- CaPdAl6 (P4/mmm), -1.6% biaxial strain in the (001) plane: MACE-MPA-0 (machine-learned potential) frequency of the lowest Γ-point optical mode (negative values denote imaginary frequencies) 94.47 cm-1
- As4BIn4Sb (R3m): PBEsol frequency of the lowest Γ-point optical mode (negative values denote imaginary frequencies) 26.54 cm-1
- CaGa3LiRu (R3m), biaxially strained by +0.75% in the (0001) plane: PBEsol frequency of the lowest Γ-point optical mode (negative values denote imaginary frequencies) 106.5 cm-1
- As5Ga4In (I-4m2): r2SCAN frequency of the lowest Γ-point optical mode (negative values denote imaginary frequencies) 51.89 cm-1